Computed values

Zr2ON2 (space group P1) was studied in DFT (r2SCAN), where its elastic stiffness C45 equals 7.5 GPa, its elastic stiffness C46 equals -1.3 GPa and its elastic stiffness C56 equals 0.7 GPa. Within DFT (r2SCAN), Ga₄In₅ (space group C2/m) is found to have an elastic stiffness C11 of 54.7 GPa, an elastic stiffness C12 of 32.9 GPa, an elastic stiffness C13 of 39.8 GPa, an elastic stiffness C22 of 67.5 GPa, an elastic stiffness C23 of 38.8 GPa and an elastic stiffness C33 of 72.5 GPa. KNaTe (space group Pnma) was studied in r²SCAN+rVV10, where its elastic stiffness C11 equals 33.2 GPa, its elastic stiffness C12 equals 13.1 GPa, its elastic stiffness C13 equals 10.6 GPa, its elastic stiffness C22 equals 38.2 GPa, its elastic stiffness C23 equals 18.2 GPa and its elastic stiffness C33 equals 29.7 GPa. Within DFT (r2SCAN), Ba3PdZn (space group P21/m) is found to have an elastic stiffness C44 of 8.9 GPa, an elastic stiffness C55 of 8.4 GPa, an elastic stiffness C66 of 5.5 GPa, an elastic stiffness C15 of 0.1 GPa, an elastic stiffness C25 of 0.2 GPa and an elastic stiffness C35 of -2.1 GPa.